Simulation summary

rev-vdW-DF2 predicts that the dissociation of adsorbed Mo(NH2)(PF3)3 into adsorbed Mo(NH)(PF3)3 and H on Mo/N-terminated β-Mo2N(001) has a breaking N-H bond distance at the TS of 1.32 angstrom, an absolute value of the transition-state imaginary frequency, frozen slab of 1079 cm⁻¹, a transition-state net Bader charge of the adsorbate of -1.09 e and a ZPE correction to Ea,fwd of -0.19 eV.
rev-vdW-DF2 predicts that the reaction Ta(N(CH3)2)5(NH2)* → Ta(N(CH3)2)5(NH)* + H* on N-terminated ε-TaN(10-11) has a breaking N-H bond distance at the TS of 1.37 angstrom, an absolute value of the transition-state imaginary frequency, frozen slab of 1563 cm⁻¹, a transition-state net Bader charge of the adsorbate of -0.71 e and a ZPE correction to Ea,fwd of -0.11 eV.
rev-vdW-DF2 predicts that the decomposition of surface-bound NH3 to surface-bound NH2 and hydrogen adatom on Mo(111) has a breaking N-H bond distance at the TS of 1.39 angstrom, an absolute value of the transition-state imaginary frequency, frozen slab of 1304 cm⁻¹, a transition-state net Bader charge of the adsorbate of -0.38 e and a ZPE correction to Ea,fwd of -0.18 eV.